{"compound": "GaAl2C", "space_group": "P6_3/mmc", "system": "tin substitutional on aluminum (SnAl), 1 of 36 replaced", "method": "GGA-PBEsol", "remark": "doubtful", "substitution energy E_sub [eV]": 1.51}
{"compound": "Rb2SbF5", "space_group": "Cmcm", "system": "(001) surface, 13.6 Å slab", "method": "r2SCAN+D4", "remark": "doubtful: it includes the strain energy of another functional's geometry", "surface energy γ [J/m^2]": 0.33}
{"compound": "ordered In0.375Ga0.625As", "space_group": "P1", "system": "neutral arsenic vacancy (VAs) (site 7 of 8), 32-atom cell, μi = μi(pure element)", "method": "r2SCAN+SOC", "remark": "doubtful: it includes the strain energy of another functional's geometry", "formation energy E_f [eV]": 3.62}
{"compound": "A15 V3Pd", "space_group": "Pm-3n", "system": "In substituting for V, 1 in 24", "method": "r²SCAN", "substitution energy E_sub [eV]": 0.30}